First-principles data

Compound	Symmetry	Theory	Result
LiYHfS4	Imma	r²SCAN	electron occupation of the 4d subshell per yttrium atom 1.7; electron occupation of the 5d subshell per hafnium atom 2.5; electron occupation of the 3p subshell per sulfur atom 4.8; centroid of the occupied S 3p PDOS (E_VBM = 0) -1.97 eV
Rb₃PuV₂O₈	#164	r²SCAN	minimum V–O interatomic distance 1.65 Å; minimum Pu–O interatomic distance 2.33 Å; minimum Rb–O interatomic distance 2.72 Å